First-principles data

## a single Cl adatom on bare TaC(100)
RPBE results
remark: not checked against measurements
adsorption energy from the free atom (negative if bound): -3.512 eV

## Si2H6(a) → SiH3SiH2(a) + H(a) on Rh(111) precovered with 1.3 hexafluoroacetylacetonato ligands/nm², 1.57 nm² cell, hfac: hexafluoroacetylacetonate
r2SCAN+rVV10//rev-vdW-DF2 results
remark: the same calculation in rev-vdW-DF2 missed its lab check on clean surfaces' barriers; no saddle was found on the path; the slab's lower magnetic state isn't used; further bonds break past the saddle
energy of the proposed path's top above the separately adsorbed products: 3.46 eV
energy of the proposed path's top relative to the gas-phase reactant: -0.24 eV

## SiCl2OC(CH3)(CHC(CH3)(O)) adsorbed on Co/Si-terminated CoSi2(110)
r2SCAN+rVV10//rev-vdW-DF2 results
remark: the same calculation in rev-vdW-DF2 missed its lab check
formation energy (against CH4(g), H2O(g), SiH4(g), HCl(g) and H2(g)): 1.18 eV

## amorphous In-Zn-O with In:Zn = 1:1, interstitial H (charge 0; as H on metal; nearest metals Zn at 1.7 Å, In at 2.1 Å, In at 2.4 Å, In at 3.0 Å and In at 3.3 Å)
DFT-HSE06 results
remark: not checked against measurements; a learned potential made the glass; the structure isn't a minimum in HSE06
energy relative to the mean of the two neighbouring charge states (positive if this form is never stable, counting only the hydride at -1): 2.51 eV

## gas-phase ion-pair formation e⁻ + LaCl3(NHMe2) → LaCl3⁻ + HNMe2⁺ + e⁻
CCSD(T)//ωB97X-D3(BJ) results
remark: not checked against measurements
thermochemical threshold energy at 0 K: 8.28 eV

## rearranged NH2- and NH-terminated amorphous Si3N4 surface at an adsorbed HF coverage of 1.7 nm⁻², reaction HF(g) → HF(surface, split or whole), surface area of 1.16 nm² per cell
RPBE//r2SCAN+rVV10 results
remark: not checked against measurements; a rebuilt layer, which a real surface needn't reach; its edge-sharing tetrahedra may be unusually reactive; one patch of a glass that a learned potential made; the starting surface has a lower form
mean reaction energy (from 0.9 per nm² up to this coverage): -1.80 eV

## surface dissociation step CCHCHCHCHC* + * → CCHCHCCHC* + H* on Al/Ru-terminated RuAl(110)
r2SCAN+rVV10//rev-vdW-DF2 results
remark: the same calculation in rev-vdW-DF2 missed its lab check; the slab's lower magnetic state isn't used
activation barrier from the adsorbed reactant: 0.84 eV

## amorphous SiO2 with 4.1 OH per nm², reaction O-H* + O-Ni(iPr-amd)* → (O)2Ni* + HiPr-amd (later ligand exchange; following O-H* + Ni(iPr-amd)2 → O-Ni(iPr-amd)* + HiPr-amd; the grafted Ni is bonded to one O of the surface; iPr-amd = N,N'-diisopropylacetamidinato), 1.45 nm² cell
transition-state theory on ωB97M-V//r2SCAN+rVV10 results
remark: r2SCAN+rVV10 missed its lab check on barriers; may be largely strain; one patch of a glass that a learned potential made; the products lie above the transition state
log10 of the rate constant of crossing the barrier in s⁻¹ (100 °C): 11.2
log10 of the rate constant of crossing the barrier in s⁻¹ (200 °C): 11.5
log10 of the rate constant of crossing the barrier in s⁻¹ (300 °C): 11.7
log10 of the rate constant of crossing the barrier in s⁻¹ (400 °C): 11.8

## amorphous InGaZnO_x (In/Ga/Zn molar ratio 10/1/1), Zn atom (bonded to 4 O; 3.66 Å from the defect) at an O vacancy holding one H (charge -1; as H on metal; the missing O was bonded to 3 In and 1 Zn; nearest metals In at 2.1 Å, In at 2.1 Å, Zn at 2.2 Å, In at 2.6 Å and Zn at 3.7 Å)
DFT-r2SCAN results
remark: not checked against measurements; a learned potential made the glass; it may ionize in a larger cell; metals trap two of the electrons, and in HSE06 such forms are almost never as stable as charge +1; without the cell's charged background, about 0.2 eV higher per unit of positive charge; with the core hole its sign may differ
initial-state Zn 1s binding-energy shift (relative to its element's mean in the defect-free film): 0.23 eV
initial-state Zn 1s binding-energy shift (relative to the same atom without the defect): -0.09 eV

## amorphous Al2SiO5, reaction Si-O + HCl → Si-Cl + H-O of one molecule with one Si-O bond, at one 1.61 Å bond picked as typical, with the attacked Si bonded to 4 O, and the leaving O to 2 Si at an angle of 144° to the bond
r2SCAN+rVV10 results
remark: not checked against measurements; a learned potential made the glass; other bonds change too; the search is unsure in glasses with a metal; includes a lasting rearrangement of the glass
energy of the molecule beside the bond before it reacts (relative to the free gas and the empty glass): -0.39 eV

## reaction 5 MoH2Cp2(g) + 9 SiH2Cl2(g) → Mo5Si3(s) + 10 CpH(g) + 6 SiHCl3(g) + 6 H2(g)
rev-vdW-DF2 results
remark: this method missed its lab check, putting depositions too far uphill
electronic reaction energy: -2.81 eV
reaction free energy with each gas at 1 bar (200 °C): -8.02 eV
reaction free energy with each gas at 1 bar (300 °C): -9.13 eV
reaction free energy with each gas at 1 bar (400 °C): -10.22 eV

## amorphous Ga-Zn-O with Ga:Zn = 2:1, O atom (bonded to 3 Ga; 3.17 Å from the defect) at interstitial H (charge -1; as a hydroxyl; nearest metals Ga at 2.4 Å, Zn at 2.4 Å, Zn at 2.5 Å, Ga at 3.0 Å and Ga at 3.4 Å)
LAK on r2SCAN geometries results
remark: such values missed their lab check; a learned potential made the glass; metals trap two of the electrons; includes a lasting rearrangement of the glass
quadrupole coupling C_Q of ¹⁷O: 4.71 MHz

## InGaZnO4 [P2/m], complex of Zn-site Li and O-site F (LiZn–FO), cation-ordered model, O sublattice site surrounded by 3 In + 1 Zn at 2.12 Å on average, spin moment 1 μB at charge +1 and 0 μB at charge 0, higher-energy local minimum at charge +1
DFT-HSE06 results
remark: from an extrapolated curve; such barriers missed their lab check, and real ones can be far lower
Marcus capture barrier (electron capture at charge +1): 0.77 eV
classical capture barrier from the configuration-coordinate curves (hole capture at charge 0): 0.15 eV
Marcus capture barrier (hole capture at charge 0): 0.17 eV

## formation of CH3GeH2Si(CH3)2CH3 from Si(CH3)4 and GeH2 via gas-phase insertion
r2SCAN-D4//ωB97X-D3(BJ) results
reaction enthalpy at 298 K: -167.9 kJ/mol

## fluorine-terminated rutile GeO2(110), terminal F 5.6 nm⁻², bridging F 5.6 nm⁻², etch step *GeF + HCl(g) → *GeF-Cl + H (on 1 O) (HCl splitting its H-Cl bond), simulation cell of 1.07 nm²
r2SCAN+rVV10 results
remark: other bonds change too; sensitive to the slab's thickness
Ge-Cl distance at the transition state (a bond that the reaction forms): 2.42 Å
Cl-H distance at the transition state (a bond that the reaction breaks): 1.41 Å
lower bound on the transition state's imaginary frequency: 507 cm-1

## second transition state for Si–O bond cleavage in SiF3-OSi(OH)3 (SiO2 cluster model) by H3PO4 in aqueous solution, 1 further explicit water, etchant at 1 mol/L, associative path; at this point: Si-O forms
B3LYP-D4/C-PCM results
Si-O distance (bond to the leaving group): 1.677 Å
magnitude of the imaginary frequency: 52 cm-1
Si-O distance (forming bond): 2.441 Å
angle between the forming bond and the bond to the leaving group: 81 degrees

## intermediate in the aqueous cleavage of the B-O bond of B(OH)2-OSi(OH)3 (a cluster model of borosilicate glass) by OH⁻, 4 further explicit waters, etchant at 1 mol/L, associative path; at this point: adduct
B3LYP-D4/C-PCM results
B-O distance (bond to the leaving group): 1.458 Å

## gaseous ScEt(OH), name: ethyl(hydroxo)scandium
ωB97M-V//ωB97X-D3(BJ) results
remark: not checked against measurements
adiabatic electron affinity: 0.71 eV

## CaSi [Cmcm], antisite disorder, long-range order parameter 0.75, where 1 is ordered and 0 random, atoms at rest, averaged over directions
r2SCAN + Kubo-Greenwood on PBEsol geometries results
remark: not checked against measurements; the true value may be far higher, owing to localization; the host has few or slow carriers, so it may be off severalfold; the lattice partly rebuilt itself on relaxing; a cell changed shape, which a film might not allow
residual resistivity: 694 μΩ cm

## amorphous In-Zn-O with In:Zn = 5:1, In atom (bonded to 5 O; to 4 O without the defect; 3.43 Å from the defect) at interstitial H (charge +1; as a hydroxyl; nearest metals In at 2.6 Å, In at 2.7 Å, In at 2.8 Å, In at 2.9 Å and In at 3.0 Å)
DFT-r2SCAN results
remark: not checked against measurements; a learned potential made the glass; without the cell's charged background, about 0.2 eV higher per unit of positive charge; with the core hole its sign may differ
initial-state In 1s binding-energy shift (relative to its element's mean in the defect-free film): 0.71 eV
initial-state In 1s binding-energy shift (relative to the same atom without the defect): 0.00 eV

## TiN(111)/o-Hf0.5Zr0.5O2/TiN(111) capacitor with 5.6 excess O atoms/nm², Ti atom (bonded to 2 N at 2.07 to 2.08 Å, 3 O at 2.11 to 2.58 Å and 1 Cl at 2.35 Å; bonded to the added Cl; in the electrode's outer plane that the polarization points towards) at Cl on N's site (0.9 Å into the electrode from the electrode's outer plane that the polarization points towards) in a stack
r2SCAN ΔSCF results
remark: atoms' shifts narrowly missed their lab check; one small model of the interface; the oxide has a head-to-head domain wall
core-level Ti 2p binding-energy shift (relative to the same atom without the defect): -0.59 eV

## amorphous In-Zn-O with In:Zn = 1:3, O atom (neighbours Zn at 1.93 Å (which has 4 O), Zn at 1.94 Å (4 O), Zn at 1.94 Å (4 O), In at 2.26 Å (6 O)), melt-quench model no. 5, without defects
DFT-r2SCAN results
remark: not checked against measurements; a learned potential made the glass
initial-state O 1s binding-energy shift (relative to its element's mean in the defect-free film): -0.26 eV

## the gas-phase oxidative addition RhCp + PH3 → RhH(PH2)Cp
r2SCAN-D4//ωB97X-D3(BJ) results
remark: the same calculation in ωB97M-V missed its lab check on transition metals' reaction enthalpies
reaction enthalpy at 298 K: -234.3 kJ/mol

## ZrSe2/CuBiP2Se6 heterostructure (monolayer on polar monolayer), √3×√3/1×1 supercell, twist angle 30°, polar layer strained to match, its polarization pointing away from ZrSe2, which is on its Cu-free side
HSE06-D3(BJ) on r2SCAN+rVV10 geometries results
remark: not checked against measurements
electrostatic potential step (vacuum above minus below): -0.352 V

## (CH3)2NNH2* → N(CH3)2* + NH2* on C2H5/Ru(0001) (C2H5 precoverage = 4.9 nm⁻²), in-plane cell area 1.02 nm²
harmonic transition-state theory on r2SCAN+rVV10//rev-vdW-DF2 results
remark: the same calculation in rev-vdW-DF2 missed its lab check on clean surfaces' barriers; the layer has a lower arrangement that the search missed; the barrier may be too high, as the path starts above the reactants' lowest state; the search may have missed a lower arrangement of the layer; any barrier to entering the layer is left out; may be too fast, as any rise to the separated fragments isn't counted
log10 of the reaction probability per collision from the gas (300 °C, if the layer doesn't block it): -3.2

## amorphous Ga-Zn-O with Ga:Zn = 5:1, O atom (bonded to 3 Ga; 3.42 Å from the defect) at an O vacancy (charge +2; the missing O was bonded to 2 Ga and 1 Zn; nearest metals Ga at 2.0 Å, Ga at 2.1 Å, Zn at 2.5 Å, Ga at 3.6 Å and Zn at 3.7 Å)
LAK on r2SCAN geometries results
remark: such values missed their lab check; a learned potential made the glass
quadrupole coupling C_Q of ¹⁷O: 4.33 MHz

## monoclinic HfO2 [P21/c], S on O's site next to interstitial Cu, charge +2, spin 1/2, on the O site with 3 Hf at a mean 2.08 Å, about C1 symmetry, nucleus: S with 1 Cu at 2.25 Å and 3 Hf at 2.40 to 2.49 Å, part of the defect, 2.25 Å from the atom with the most spin
DFT-HSE06 results
remark: the isotropic part lacks core polarization
principal ³³S hyperfine value (smallest in size): -8.87 MHz
principal ³³S hyperfine value (middle in size): -9.13 MHz
principal ³³S hyperfine value (largest in size): 38.2 MHz

## Mo3Al [Pm-3n], Cr3Si-type, (011)[100] shear, other stress components relaxed
DFT-r2SCAN results
shortest Mo-Al distance (among the unstrained crystal's neighbours, at the highest stress): 2.58 Å
longest Mo-Al distance (among the unstrained crystal's neighbours, at the highest stress): 3.05 Å
shortest Mo-Mo distance (among the unstrained crystal's neighbours, at the highest stress): 2.52 Å
longest Mo-Mo distance (among the unstrained crystal's neighbours, at the highest stress): 2.59 Å

## Ge solute at the fcc Ir Σ5 (001) twist grain boundary, 1 solute atom per 0.74 nm²
DFT-r2SCAN results
remark: only its sign was checked against measurements
Rice-Wang change in the work of separation per solute atom (negative if embrittling) (solute at its most stable site on either fracture surface): -1.90 eV
change in the work of separation per area (solute at its most stable site on either fracture surface): -0.41 J/m²

## OsF6 (solid), Pnma molecular crystal, 4 f.u. per primitive cell
r2SCAN-D4//rev-vdW-DF2 results
remark: the same calculation in rev-vdW-DF2 missed its lab check on differences between like compounds; melting and decomposition are ignored; the crystal's vibrations may need more k-points; the crystal's electronic state is unsure; a free molecule's electronic state is unsure
log10 of the vapor pressure in Pa (-125 °C): -0.5
log10 of the vapor pressure in Pa (-75 °C): 3.1
log10 of the vapor pressure in Pa (-25 °C): 5.2
log10 of the vapor pressure in Pa (25 °C): 6.6
sublimation temperature at a vapor pressure of 1 Torr: 182 K

## amorphous In-Ga-O with In:Ga = 1:2, O atom (of those within 4 Å) whose 1s level changes most at an O vacancy (charge +2)
r2SCAN with a full core hole results
remark: such values missed their lab check; a learned potential made the glass; some sites include a lasting rearrangement of the glass
centroid of the O K-edge absorption (over 528 to 548 eV, with 1 eV broadening, calibrated to ZnO's measured peak, mean over the 8 sites where it's bonded to 3 Ga): 538.88 eV
centroid of the O K-edge absorption (over 528 to 548 eV, with 1 eV broadening, calibrated to ZnO's measured peak, mean over the 5 sites where it's bonded to 2 In and 1 Ga): 538.45 eV
centroid of the O K-edge absorption (over 528 to 548 eV, with 1 eV broadening, calibrated to ZnO's measured peak, mean over the 6 sites where it's bonded to 2 In and 2 Ga): 538.67 eV
centroid of the O K-edge absorption (over 528 to 548 eV, with 1 eV broadening, calibrated to ZnO's measured peak, mean over the 16 sites where it's bonded to 1 In and 2 Ga): 538.59 eV
shift of the onset of the O K-edge absorption (relative to the same atom without the defect, mean over 37 sites): -0.02 eV
shift of the onset of the O K-edge absorption (relative to the same atom without the defect, lowest of 37 sites): -1.62 eV

## third transition state along the aqueous HF2⁻ etching pathway of silicon, modeled as Si-Si bond cleavage in the Si(OH)3-SiH(SiH3)2 cluster, 3 further explicit waters, etchant at 1 mol/L, associative path; at this point: H transfer
B3LYP-D4/C-PCM results
Si-Si distance (bond to the leaving group): 4.554 Å
magnitude of the imaginary frequency: 676 cm-1